Task: estimate the HSE06 hybrid DFT result for Ir3Si (space group I4/mcm).
Answer: ΔEf -0.51 eV per atom
In the lab, Ir3Si (I4/mcm) shows a formation enthalpy of -36.7 kcal/mol (298 K).

Task: estimate the r2SCAN meta-GGA result for Al2O3 (space group Cmc21) (+1% biaxial strain in the (001) plane).
Answer: distance from oxygen to the furthest atom in its first coordination sphere 1.808 Å and strain perpendicular to the (001) plane -0.572 %

Q: What does r2SCAN meta-GGA give for AgHg2BSe4 (space group I-4)?
A: The mean atomic volume is 24.1 A^3/atom.

Task: estimate the EAM (force field) result for Mo4WTa (space group Cmmm) ((010) plane strained biaxially by -2%).
Answer: energy difference ΔE with respect to the unstrained lattice 18.38 meV atom⁻¹ and mean in-plane stress (negative in compression) -9.179 GPa

Q: What does r2SCAN meta-GGA give for Ni2SnO4 (space group Fd-3m) (on the lattice of Ni2GeO4)?
A: The wavenumber of the lowest-lying optical phonon at the Brillouin zone centre (negative if imaginary) is 132.4 cm⁻¹.

Task: estimate the HSE12 result for CoMn (space group Pmma).
Answer: theoretical Eg 0.00 eV

Task: estimate the DFT (PBEsol) result for InSc2YN4 (space group Pmm2).
Answer: ΔEf -1.43 eV per atom

Task: estimate the DFT (PBEsol) result for tetragonal YOF (space group P4/nmm) (+3% shear strain between [110] and [001]) (remark: without LO-TO splitting).
Answer: highest Γ-point phonon frequency 541 cm⁻¹